[r²SCAN] Mo1 Ta2 W1 in P4mm, #99: resistivity at 300 K = 6.0 μΩ cm